monoclinic HfO2, C–S complex (C(O)–S(O)), defect charge 0, O sites with CN = 3 (host O–Hf 2.04–2.14 Å) and CN = 4 (host O–Hf 2.14–2.25 Å)
functional: r2SCAN meta-GGA
remark: such values missed their lab check
O 1s binding energy shift relative to defect-free bulk in the initial-state approximation (single atom 2.4 Å from the defect centre): -0.24 eV
O 1s binding energy shift relative to defect-free bulk in the initial-state approximation (single atom 2.6 Å from the defect centre): 0.01 eV
O 1s binding energy shift relative to defect-free bulk in the initial-state approximation (single atom 2.7 Å from the defect centre): -0.28 eV
O 1s binding energy shift relative to defect-free bulk in the initial-state approximation (single atom 2.9 Å from the defect centre): -0.27 eV
initial-state O 1s core-level shift (CLS) in binding energy vs. pristine bulk, mean over 2 atoms 3.3 Å from the defect centre: -0.03 eV
O 1s binding energy shift relative to defect-free bulk in the initial-state approximation (single atom 3.6 Å from the defect centre): 0.26 eV

beta-Ga2O3 (space group C2/m), Al–O complex (Al(Ga)–O(i)), Ga site (6 × O, 1.94–2.08 Å), q = -2
functional: r2SCAN meta-GGA
remark: such values missed their lab check
O 1s binding energy shift relative to defect-free bulk in the initial-state approximation (single atom 3.1 Å from the defect centre): -0.83 eV
O 1s binding energy shift relative to defect-free bulk in the initial-state approximation (single atom 3.2 Å from the defect centre): -1.05 eV
O 1s binding energy shift relative to defect-free bulk in the initial-state approximation (single atom 3.4 Å from the defect centre): -1.37 eV
O 1s binding energy shift relative to defect-free bulk in the initial-state approximation (single atom 3.8 Å from the defect centre): -0.90 eV
O 1s binding energy shift relative to defect-free bulk in the initial-state approximation (single atom 3.9 Å from the defect centre): -0.54 eV
O 1s binding energy shift relative to defect-free bulk in the initial-state approximation (single atom 4.1 Å from the defect centre): -1.14 eV

corundum (Al2O3), C–C complex (C(Al)–C(O)), in the q = +3 charge state
functional: r2SCAN meta-GGA
remark: such values missed their lab check
initial-state O 1s core-level binding-energy shift relative to the perfect crystal (single atom 1.9 Å from the defect center, lower value of the 2 inequivalent sites at that distance): 2.77 eV
O 1s BE shift vs. defect-free bulk in the initial-state approximation (single atom 1.9 Å from the defect centre, higher-valued of 2 environments at this distance): 3.05 eV
initial-state O 1s core-level shift (CLS) in binding energy vs. pristine bulk, mean over 2 atoms 2.0 Å from the defect centre: 2.77 eV
O 1s binding energy shift relative to defect-free bulk in the initial-state approximation (single atom 2.5 Å from the defect centre): 2.65 eV
O 1s binding energy shift relative to defect-free bulk in the initial-state approximation (single atom 2.8 Å from the defect centre): 1.42 eV
O 1s binding energy shift relative to defect-free bulk in the initial-state approximation (single atom 2.9 Å from the defect centre): 1.45 eV

cuprite Cu2O, Cl substituting for O, in the q = +1 charge state
functional: r2SCAN meta-GGA
remark: such values missed their lab check
O 1s binding energy shift relative to defect-free bulk in the initial-state approximation (single atom 3.6 Å from the defect centre): 0.54 eV